Simulation summary

the ordered InP0.4As0.4Sb0.2(010) surface in No. 8 (thickness t = 4.3 Å) was studied in HSE, where its electron affinity equals 3.30 eV. ScGa2YN4 in No. 25 was studied in GGA-PBEsol, where its volume equals 13.6 Å³/atom.